Computed values

Calculations on the reaction SiH2I2* → SiH2I* + I* on Si-terminated IrSi(011) (axes b < a < c) precovered with 2.5 CH2CHCH2 per nm² (surface cell area 1.57 nm²) with harmonic transition-state theory on optB88-vdW//rev-vdW-DF2 (remark: the same calculation in rev-vdW-DF2 missed its lab check on clean surfaces' barriers; the saddle is mainly another motion than the bond's breaking) yield a log10 of the backward rate constant in s⁻¹ (300 °C, per site at unit coverages) of -9.5. With r2SCAN on HSE06 geometries, we obtain for a substitutional Na dopant (NaC) in cubic diamond (carbon) (charge 0, spin 3/2, about Td symmetry, nucleus: C with 4 C at 1.54 to 1.55 Å, 2.54 Å from the atom with the most spin, mean of 12 alike) a net spin on the atom (in its Voronoi cell) of 0.015 electrons. With r2SCAN, we obtain for interstitial O (O_i) in Ta5N6 (P6_3/mcm) (other low-energy O position, 4 Ta + 6 N coordination, distance to nearest ideal Ta site 1.79 Å) (remark: the real crystal is probably full of vacancies, unlike this ideal one) a vibrational energy ħω of O in the fixed host (lowest of three modes) of 67 meV, a vibrational energy ħω of O in the fixed host (middle of three modes) of 106 meV and a vibrational energy ħω of O in the fixed host (highest of three modes) of 106 meV. Calculations on the reaction O-BEt2* + NH3 → O-BEt(NH2)* + C2H6 (co-reactant's ligand exchange; following O-H* + BEt3 → O-BEt2* + C2H6; the grafted B is bonded to one O of the surface) on α-cristobalite SiO2(101) with 4.9 single silanols per nm² (1.63 nm² cell) with transition-state theory on rev-vdW-DF2//r2SCAN+rVV10 (remark: r2SCAN+rVV10 missed its lab check on barriers) yield a log10 of the rate of crossing the barrier in s⁻¹ (from the gas at 1 Torr, per free site, 100 °C) of -6.2, a log10 of the rate of crossing the barrier in s⁻¹ (from the gas at 1 Torr, per free site, 200 °C) of -4.6, a log10 of the rate of crossing the barrier in s⁻¹ (from the gas at 1 Torr, per free site, 300 °C) of -3.6, a log10 of the rate of crossing the barrier in s⁻¹ (from the gas at 1 Torr, per free site, 400 °C) of -2.9, a log10 of the rate constant of crossing the barrier in s⁻¹ (from the adsorbed state, 100 °C) of -5.6 and a log10 of the rate constant of crossing the barrier in s⁻¹ (from the adsorbed state, 200 °C) of -1.9. Calculations on the decomposition of Al(C2H5)3* to Al(C2H5)2* + C2H5* on hfac-covered Al-terminated θ-CuAl2(001) at 2.2 hfac/nm² (1.83 nm² cell, hfac: hexafluoroacetylacetonate) with optB88-vdW//rev-vdW-DF2 (remark: the same calculation in rev-vdW-DF2 missed its lab check on clean surfaces' barriers; the barrier may be too high, as the path starts above the reactants' lowest state; the surface itself rearranges; counts from the reactant's rearranged layer; the top may be too high, as its layer is in a higher form than the reactant's; the search may have missed a lower arrangement of the layer; only an estimate, as no saddle converged; it binds differently on the clean surface; the clean surface's cell may differ in width) yield an energy of the transition state less that on the clean surface, both relative to the gas of 0.50 eV. Calculations on an N atom (bonded to 2 C and Hf, and to Ga of the surface; N-C 1.49 to 1.50 Å, N-Hf 2.20 Å, N-surface Ga 2.02 Å) of intact adsorbed HfCp(NMe2)3 on bare β-Ga2O3 (010) surface (adsorbate coverage of 0.73 per nm²) with r2SCAN ΔSCF on r2SCAN+rVV10 geometries (remark: not checked against measurements; the surface is metastable, as it has a lower form; partly dissociated, with a bond stretched by over 18%; a bond of the surface opens) yield a core-level N 1s binding-energy shift (relative to N bonded to 2 C and Hf in gaseous HfCp(NMe2)3, a mean over 3 such atoms) of 1.91 eV, an initial-state part of the N 1s shift (relative to N bonded to 2 C and Hf in gaseous HfCp(NMe2)3, a mean over 3 such atoms) of 2.98 eV and a final-state (screening) part of the N 1s shift (relative to N bonded to 2 C and Hf in gaseous HfCp(NMe2)3, a mean over 3 such atoms) of -1.07 eV. Calculations on Sc in place of one W atom 3.1 Å below the W(100) surface with rev-vdW-DF2 yield a height of Sc above the clean surface's top atoms of -3.04 Å, a displacement of Sc from the lattice site of 0.03 Å, a distance from Sc to the nearest W of 2.76 Å, a Bader charge of Sc of 1.24 e and a largest displacement of a host atom of 0.05 Å. Calculations on the reactant-side complex (gas-phase protolysis, Ti(NH2)Cl3 + NH3 → Ti(NH2)2Cl2 + HCl) (singlet spin state) with ωB97X-D3(BJ) yield a Ti-Cl distance (bond that the reaction breaks) of 2.24 Å, a Ti-Cl Mayer bond order (bond that the reaction breaks) of 1.04, a H-N distance (bond that the reaction breaks) of 1.02 Å, a H-N Mayer bond order (bond that the reaction breaks) of 0.96, a Ti-N distance (bond that the reaction forms) of 2.31 Å and a Ti-N Mayer bond order (bond that the reaction forms) of 0.38. With ωB97M(2) with measured sublimation enthalpies, we obtain for the reaction Rh(hfac)(CO)2(g) + 3 NH3(g) → Rh(s) + 3 HCN(g) + 4 CO(g) + 1/2 H2(g) + 6 HF(g) (hfac: hexafluoroacetylacetonate) (remark: the same calculation in ωB97M-V missed its lab check) a reaction enthalpy at 298 K of 3.80 eV. With r2SCAN+rVV10, we obtain for Ni_1 on Al(110) (remark: this method missed its lab check on metal adatoms; the adatom is metastable, as it's lower once it enters or rearranges the surface) an adsorption energy from the free atom (negative if bound) of -5.167 eV. With HSE06, we obtain for Ga on Hf's site near the interface of amorphous HfO2 on amorphous InGaZn4O7 (3.8 Å into the amorphous HfO2 from interface 1, at a site bonded to 7 O) (remark: one site in one model; a metastable level; includes a wider rearrangement of the stack; involves a charge at which the stack's own anions bond to each other; not converged with the cell's size; its depth differs with its charge; this method missed its lab check) a transition level above valence band of amorphous InGaZn4O7 (+1/0) of 2.05 eV, a transition level below conduction band of amorphous InGaZn4O7 (+1/0) of 0.43 eV, a transition level above valence band of amorphous HfO2 (+1/0) of 1.86 eV and a transition level below conduction band of amorphous HfO2 (+1/0) of 3.69 eV. With r2SCAN+rVV10, we obtain for the reaction Y-O + H2 → Y-H + H-O of one molecule with one Y-O bond in amorphous phase of Y2O3 (post-reaction structure, one 2.29 Å bond selected for a low transition state, 6 O on the attacked Y, 3 Y on the leaving O, angles to that bond at O of 104° and 151°) (remark: a learned potential made the glass; other bonds change too; the attacked bond doesn't fully break) a Bader charge of the attacked Y of 2.20 e, a Bader charge of the leaving O of -1.40 e, a Bader charge of the molecule's attacking H of -0.66 e and a Bader charge of the transferred H of 0.56 e.